Computed values

Within r²SCAN, Mn at the vanadium position (Mn$_\text{V}$) in vanadium aluminium carbide (P6$_{3}$/mmc) is found to have a magnetic moment of Mn of 2.74 μB, a relaxation volume of 0.1 Å³ and a shortest Mn-C distance of 2.03 Å. Within r²SCAN, Y on Si's site in beta-Si3N4 (P63/m) is found to have a distance from the Y atom to its nearest neighbour, N (charge -3) of 2.12 Å and a displacement of the Y atom from the lattice site (charge -3) of 0.27 Å. Within r²SCAN, interstitial H in amorphous In-Ga-Zn oxide (In:Ga:Zn = 2:3:1) (174-atom sample no. 3, Fermi level at the conduction band minimum, against ½H2) (remark: a learned potential made the glass; the activation energy is too high, to judge by measurements) is found to have a lowest formation energy plus long-range migration barrier (charge +1) of 0.26 eV. Vanadium at the B position in zinc-blende boron nitride (charge +1, spin 1/2, about D2d symmetry, nucleus: V with 4 N at 1.79 Å, part of the defect and with the most spin) was studied in r2SCAN on HSE06 geometries (remark: not checked against measurements), where its quadrupole coupling eQVzz/h of ⁵¹V equals -6.99 MHz. Within HSE06 ΔSCF on r2SCAN geometries, a Zn atom (neighbours O at 1.88, 1.93, 1.99 and 2.07 Å; nearest metal Zn at 2.63 Å) in amorphous Ga-Zn-O with Ga:Zn = 1:1 (non-defective cell, melt-quench realization 3) (remark: not checked against measurements; a learned potential made the glass) is found to have a core-level Zn 2p binding-energy shift (relative to its element's mean in the defect-free film) of 0.01 eV. A complex of a N self-interstitial and As at the N position (N$_\text{i}$–As$_\text{N}$) in gallium mononitride (total magnetic moment 1 μB for q = 0 and 0 μB for q = -1) was studied in DD-r2SCAN (remark: the pair isn't bound at some charges; such values missed their lab check), where its emission width at 0 K (hole capture at charge -1) equals 0.38 eV. Within G0W0@ωB97X-D3(BJ)//ωB97X-D3(BJ), gaseous Mg(allyl) (name: (allyl)magnesium) (remark: not checked against measurements) is found to have a binding energy of occupied level 7 (counted from the highest, with levels of like energy grouped) of 14.6 eV, a binding energy of occupied level 8 (counted from the highest, with levels of like energy grouped) of 16.1 eV, a binding energy of occupied level 9 (counted from the highest, with levels of like energy grouped) of 18.5 eV, a binding energy of occupied level 10 (counted from the highest, with levels of like energy grouped) of 21.4 eV and a binding energy of occupied level 11 (counted from the highest, with levels of like energy grouped) of 25.0 eV. Within HSE06+D3(BJ)//r2SCAN+rVV10, one adsorbed Cl atom on the bare (100) surface of MgO (remark: not checked against measurements) is found to have an adsorption energy from the free atom (negative if bound) of -1.397 eV. Within ωB97X-D3(BJ), gas-phase CrO$_{2}$Cl$_{2}$ + (CH$_{3}$)$_{3}$CNH$_{2}$ ⟶ CrO$_{2}$((CH$_{3}$)$_{3}$CNH)Cl + HCl is found to have a H-Cl distance (new bond in the second product) of 1.28 Å and a H-Cl Mayer bond order (new bond in the second product) of 0.99. Hf-site Ga near the a-HfO$_{2}$/a-InGa$_{3}$Zn$_{2}$O$_{8}$ interface (site in the amorphous HfO$_{2}$ film, 2.6 Å off interface 2, CN = 6 (O)) was studied in HISS (remark: one site in one model; shallow levels aren't counted), where its stable charge across the gap of amorphous InGa3Zn2O8 equals -1 e. A complex of an interstitial H atom and Y at the Ti position (H$_\text{i}$–Y$_\text{Ti}$) in anatase titanium(IV) oxide (I4$_{1}$/amd) (charge +1, spin 1/2, about Cs symmetry, nucleus: Ti with 6 O at 1.82 to 2.13 Å, 2.13 Å from the atom with the most spin) was studied in PBEsol on HSE06 geometries (remark: a lower, rearranged state exists), where its isotropic ⁴⁷Ti hyperfine coupling a equals 2.35 MHz, its axial ⁴⁷Ti hyperfine coupling b (A∥ = a + 2b) equals -0.09 MHz, its quadrupole coupling eQVzz/h of ⁴⁷Ti equals 24.2 MHz and its net spin on the atom (in its Voronoi cell) equals -0.019 electrons. Vanadium at the In position in indium mononitride (defects of charge +2 at 1×10²⁰ cm⁻³, no scattering by free electrons or holes, mean over crystal directions) was studied in r2SCAN + T-matrix and Boltzmann transport (remark: this method missed its lab check on dopants that give free carriers; the defect's scattering is probably a little low; the change in the bonds probably reaches beyond the atoms calculated), where its lattice thermal conductivity at 200 K equals 85.4 W/(m K), its lattice thermal conductivity at 400 K equals 45.0 W/(m K) and its lattice thermal conductivity at 600 K equals 31.2 W/(m K). Within HSE06 on r2SCAN geometries, an O atom (bonded to 1 In and 2 Ga; 2.85 Å from the defect) at an O vacancy (charge 0; the missing O was bonded to 2 In and 2 Ga; nearest metals Ga at 1.8 Å, In at 1.9 Å, Ga at 2.4 Å, In at 2.6 Å and Ga at 3.4 Å) in amorphous InGaZnO4 of low density (5.53 g/cm³) (remark: such values missed their lab check; a learned potential made the glass) is found to have a quadrupole coupling C_Q of ¹⁷O of 5.79 MHz. Vacancy-mediated migration of Ni in rhodium monosilicide (Pnma) (replacing rhodium, paired with a rhodium vacancy, b the shortest and c the longest axis) was studied in RPBE on r2SCAN geometries (remark: not checked against measurements; activation energies built on it missed their lab check), where its migration barrier (along [010]) equals 2.52 eV, its upper bound on the migration barrier (within the (001) plane) equals 2.88 eV, its upper bound on the migration barrier (in all three dimensions) equals 3.04 eV and its top of the highest hop in which the guest moves (above the lowest guest-vacancy pair) equals 2.52 eV. Within HSE06, a •N≡Ga3 dangling bond with an added F, near the interface of Al$_{2}$O$_{3}$ on GaN(0001) (Al$_{2}$O$_{3}$/GaN interface 2, nitrogen-polar (000$\bar{1}$) orientation of the GaN, 1.3 Å into the GaN) (remark: one site in one model; the passivant doesn't stay bonded at the defect; the defect moves or rebonds away from this site) is found to have a length of the F atom's shortest bond, to Al (charge state -1) of 1.844 Å and an intrinsic atomic orbital (IAO) charge of the F atom (charge state -1) of -0.53 e. SiMe3(NMe2) adsorbed on bare WC(0001), ending in W (coverage 1.14 per nm², reacted: split into SiC4H12N (on W), CH2 (on W) and H (on W), 1 Si-C and 1 C-H bonds opened) was studied in rev-vdW-DF2 (remark: the same calculation in r2SCAN+rVV10 missed its lab check; other products may be lower), where its reactive adsorption energy from the gas (negative if exothermic) equals -3.42 eV.